First-principles data

crystal  symmetry  case  method  remark  result
GaAlSb2  P-4m2  Cr dopant on a Ga site, ordered alloy  r²SCAN+rVV10 with HSE06 band edges  a further charge may be stable; a charge may not be stable; this method missed its lab check  lowest stable charge -2 e
α-cristobalite SiO2(101) with a single-silanol density of 4.9 nm⁻²  -  band of the antisymmetric C-H stretch of CH3 bonded to C (the lower in wavenumber of 2 such; one mode per cell) at the reacting site after the step O-MoCl4* + BEt3 → O-MoEtCl3* + BEt2Cl (earlier: MoCl5 binds at O-H and loses Cl as HCl), cell covering 1.6 square nanometres  r²SCAN+rVV10  such values missed their lab check in r2SCAN+rVV10; the product may have lower forms  harmonic wavenumber 3049 cm-1; anharmonic wavenumber (Morse estimate) 2923 cm-1; harmonic wavenumber with D in place of H 2253 cm-1
the reaction SiH2I2* → SiH2I* + I* on Si-terminated CoSi2(111) precovered with 5.4 Co per nm²  -  1.12 nm² cell  rev-vdW-DF2  this method missed its lab check on clean surfaces' barriers; an adsorbed state may be short-lived; it may split as it lands; the saddle has no imaginary mode on a rigid slab; the barrier may be too low, as DFT didn't follow the whole path; an earlier saddle may be higher  activation barrier from the adsorbed reactant 0.15 eV
low-density a-InGaZnO4 model with ρ = 5.24 g·cm⁻³  -  Zn atom (neighbours O at 1.90, 1.97 and 1.98 Å; H at 1.72 Å; nearest metal Ga at 3.01 Å; 1.72 Å from the defect) at an O vacancy holding two H (charge 0; as two H on metals; the missing O was bonded to 1 In, 1 Ga and 1 Zn; nearest metals Ga at 1.7 Å, Zn at 2.0 Å, In at 2.6 Å, Zn at 3.0 Å and In at 3.6 Å)  HSE06 ΔSCF on r²SCAN geometries  not checked against measurements; a learned potential made the glass; includes a lasting rearrangement of the glass  core-level Zn 2p binding-energy shift (relative to its element's mean in the defect-free film) -0.11 eV
H-doped Σ7 (321)[-111] symmetric tilt grain boundary of fcc Ir  -  interstitial impurity, 3.62 impurity atoms per nm²  LAK + Landauer transport  the same calculation in r2SCAN missed its lab check on pure metals' clean boundaries; may not be converged  specific resistance added to the clean boundary's -0.069 fΩ m²; specific resistance 0.747 fΩ m²; mean electron reflection probability 59.6 %; Landauer conductance per area 0.7975 ×10¹⁵ S/m²
gaseous ZnEt(OtBu)  -  name: (tert-butoxo)(ethyl)zinc  binary-encounter-Bethe (BEB) theory on G0W0 levels//ωB97X-D3(BJ)  not checked against measurements  total electron-impact ionization cross section at 10 eV 0.105 Å²; total electron-impact ionization cross section at 12 eV 0.685 Å²; total electron-impact ionization cross section at 15 eV 2.73 Å²; total electron-impact ionization cross section at 20 eV 7.46 Å²; total electron-impact ionization cross section at 30 eV 14.5 Å²; total electron-impact ionization cross section at 50 eV 20.5 Å²
SiO2/Si0.75Ge0.25(001) strained to Si  -  Ge atom (bonded to 3 Si at 2.36 to 2.37 Å and 1 Ge at 2.43 Å; 4.5 Å from the defect's centre; 7.7 Å into the Si0.75Ge0.25 from the other interface) at interstitial H (charge -1; 8.9 Å into the Si0.75Ge0.25 from the interface) in a stack  r²SCAN ΔSCF on HSE06 geometries  atoms' shifts narrowly missed their lab check; one small model of the interface; the alloy is an ordered stand-in  core-level Ge 2p binding-energy shift (relative to the mean line inside the Si0.75Ge0.25 without the defect) -0.30 eV
elementary step CH3N(CH3)CH2CH2NCH3* + * → CH3N(CH3)CH2CHNCH3* + H* on NiAl(100) with Al termination  -  -  optB88-vdW//rev-vdW-DF2  the same calculation in rev-vdW-DF2 missed its lab check  activation barrier from the adsorbed reactant 0.86 eV
Ni2Si  Pnma  Cd diffusing interstitially, lattice parameters b < a < c  PBEsol on r²SCAN geometries  not checked against measurements; the whole cell distorts, so it may depend on the cell's size  migration barrier (along [010]) 1.43 eV; migration barrier (in all three dimensions) 1.56 eV; solution energy at the highest saddle (against bulk Cd) 6.77 eV
C on O's site with added F near the interface of amorphous Al2O3 on amorphous InGaZnO4  -  2.8 Å into the amorphous InGaZnO4 from interface 1  HISS  one site in one model; one charge is only metastable; includes a wider rearrangement of the stack; an unsure charge correction; the same calculation in HSE06 missed its lab check  transition level above valence band of amorphous InGaZnO4 (+5/+4) 4.77 eV
BN  F-43m  O on N's site next to S on N's site, charge +1, spin 1/2, about Cs symmetry, nucleus: N with 4 B at 1.55 to 1.57 Å, 3.68 Å from the atom with the most spin, mean of 2 alike  DD-PBE0 on HSE06 geometries  this charge is never the stable one  isotropic ¹⁴N hyperfine coupling a 9.42 MHz; axial ¹⁴N hyperfine coupling b (A∥ = a + 2b) 0.39 MHz; quadrupole coupling eQVzz/h of ¹⁴N -0.18 MHz; net spin on the atom (in its Voronoi cell) 0.009 electrons
nonpolar orthorhombic Pbcn polymorph of Hf0.75Zr0.25O2 at an Ti cation fraction of 6.25%  -  fully relaxed, single Hf23Zr7Ti2O64 SQS  DFT-r2SCAN  not checked against measurements  shortest edge of the pseudocubic cell 4.903 Å; middle edge of the pseudocubic cell 5.202 Å; longest edge of the pseudocubic cell 5.719 Å
amorphous In2O3  -  O atom (bonded to 4 In; 3.38 Å from the defect) at an O vacancy (charge +2; the missing O was bonded to 3 In; nearest metals In at 2.2 Å, In at 2.4 Å, In at 2.6 Å, In at 3.0 Å and In at 3.4 Å)  DFT-r2SCAN  such values missed their lab check; a learned potential made the glass  quadrupole coupling C_Q of ¹⁷O 1.79 MHz; field-gradient asymmetry η 0.72
GaN(0001) with θ(Cl) = 3/4 ML, 1 ML being one per top Ga  -  one impact of a neutral 25 eV Ar atom, normal incidence (θ = 0°), target point 0.1 Å from the highest Ga atom, passing 1.78 Å from Cl 1.8 Å above the top and 1.85 Å from Cl 1.8 Å above the top, slab held at 0 K, at F_max on the projectile  r²SCAN+rVV10 on r²SCAN geometries  not checked against measurements; one trajectory, not a mean  potential energy (relative to the slab at rest and the projectile far away) 10.62 eV
monoclinic (P21/c) Hf0.25Zr0.75O2 with La on 6.25% of the cation sites and compensating vacancies on 1.56% of the O sites  -  stress-free, one quasi-random Zr23Hf7La2O63 cell  r²SCAN+rVV10  not checked against measurements  calculated band gap (counting any defect levels) 3.96 eV
Ru(10-10) at a terrace loading of 1.1 F/nm²  -  etch step *RuO + *F → RuOF(g) (the Ru is an adatom, and takes F from the terrace), simulation cell with a 0.92 nm² cross-section parallel to the surface  r²SCAN+rVV10  not checked against measurements; its electronic state is in doubt; r2SCAN+rVV10's magnetism here may be an artefact; the open-shell product is less sure  overall barrier (largest rise from any state to a later one, desorption included) 5.96 eV